Calculated properties

DFT-PBEsol predicts that TiTaPt$_{2}$Cu$_{4}$ [No. 25] has a DOS near E$_{F}$ (about ±0.4 eV) of 0.643 states/eV per atom.
r2SCAN+rVV10 gives a neutral Cu-on-Zn antisite (4-fold site) in Ca2Cu4Zn3Al [P-4m2] (30-atom cell) a DOS near E$_{F}$ (about ±0.4 eV) of 0.421 states/eV per atom.
r2SCAN+SOC predicts that substitutional Se on the Te site in BaLaTe$_{2}$ [No. 166] (on 1 of 14 sublattice sites) (remark: doubtful) has a DOS near E$_{F}$ (about ±0.4 eV) of 0.491 states/eV per atom.
DFT-HSE06 gives the (010) surface plane of Ag$_{2}$GeS$_{3}$ [No. 14] (9.7 Å thick) an electron affinity of 3.89 eV.
DFT-r2SCAN gives the (100) surface plane of Ta$_{3}$Mo [No. 12] (9.2 Å thick) a DOS near E$_{F}$ (about ±0.2 eV) of 0.881 states/eV per atom.
DFT-PBEsol predicts that a neutral Zn vacancy in ordered Mg$_{0.4}$Cd$_{0.4}$Zn$_{0.2}$Te [No. 119] (50-atom supercell, elemental reference states) (remark: doubtful) has an E$_{form}$ of 2.72 eV.
DFT-PBEsol gives a (11-20) film of LaIrAs2 (about 10 Å thick (on the ordered crystal's own axes), with Pr for the outermost La) a total magnetic moment per atom of 0.24 μB per atom.
DFT-HSE06 predicts that Ta$_{3}$V$_{3}$SiGe$_{2}$ [No. 189] has a calculated band gap of 0.00 eV.
HISS gives substitutional Ge on the Si site in ZrCo$_{3}$Si$_{2}$ [No. 191] (on 1 of 12 sublattice sites) a DOS near E$_{F}$ (about ±0.4 eV) of 0.274 states/eV per atom.
r2SCAN+D3(BJ)-ATM gives a neutral Cd vacancy in Ba$_{2}$CdTe$_{3}$ [No. 62] (48-atom supercell, elemental reference states) (remark: doubtful: it includes the strain energy of another functional's geometry) an E$_{form}$ of 2.81 eV.
DFT-HSE06 gives ZnSiP$_{2}$ [No. 5] a calculated band gap of 1.46 eV. When ZnSiP2 (chalcopyrite, I-42d) is measured, the band gap is 2.05 eV (single crystal, 298 K, approximate value).
DFT-PBEsol gives Fe substituting for Cu in LaYAgCu [P4mm] (1 in 8) a ΔE$_{sub}$ of 0.73 eV.
DFT-r2SCAN predicts that Y$_{4}$BiP$_{3}$S$_{4}$ [No. 121] has a cell volume per atom of 20.8 Å³/atom.
DFT-PBEsol predicts that the (001) surface plane of Al$_{2}$Ge$_{2}$O$_{7}$ [No. 15] (13.7 Å thick) has an electron affinity of 4.68 eV.
DFT-r2SCAN gives a neutral Te vacancy (site 3 of 4) in W2TiMoTe8 [P1] (24-atom cell, from the pure elements) (remark: doubtful: it includes the strain energy of another functional's geometry) an E$_{form}$ of 3.04 eV.
r2SCAN+D3(BJ) gives a sheet of TiS$_{2}$I$_{2}$ [No. 12] (layer count 2) an ionization energy of 6.06 eV.
r2SCAN+D3(BJ)-ATM gives a neutral F vacancy (site 4 of 4) in KSb4F13 [I-4] (36-atom cell) a net spin magnetic moment per cell of 1 μB and a maximum site-projected spin moment of 0.154 μB.
DFT-PBEsol predicts that substitutional Ti on the Hf site (site 2 of 3) in Hf$_{6}$C$_{5}$ [No. 166] (on 1 of 18 sublattice sites) has a ΔE$_{sub}$ of 0.02 eV.
WC gives Y2Sc4As3Te3 [P-1] (remark: doubtful: it includes the strain energy of another functional's geometry) an energy relative to the composition-weighted average of Sc$_{2}$AsTe and Y$_{2}$AsTe in their R$\bar{3}$m forms of 10.10 meV/atom.
DFT-PBEsol gives the (010) surface plane of CoTiRhSe$_{4}$ [No. 8] (7.0 Å thick) a surface energy per unit area of 0.79 J/m2.
DFT-HSE06 predicts that Y$_{9}$AgPd$_{5}$Cu$_{3}$ [No. 8] (near configuration) has a DOS near E$_{F}$ (about ±0.4 eV) of 0.552 states/eV per atom.
DFT-r2SCAN predicts that a (10-10)-oriented hexagonal CePd2In surface [P63/mmc] (8.0 Å thick) (remark: doubtful) has an electron work function of 3.34 eV.
PET-OMat-S+D3(BJ) (machine-learned potential) gives Sb2SSe2 [R3m] an elastic stiffness c44 of 20.04 GPa and a Poisson's ratio ν$_{H}$ in the Hill approximation of 0.298.
vdW-DF-cx gives the (001) surface plane of TiTaSb [No. 139] (21.4 Å thick) a DOS near E$_{F}$ (about ±0.2 eV) of 0.766 states/eV per atom.